C9H6FNO3Te [P-1]
functional: rVV10
formation enthalpy: -0.20 eV atom⁻¹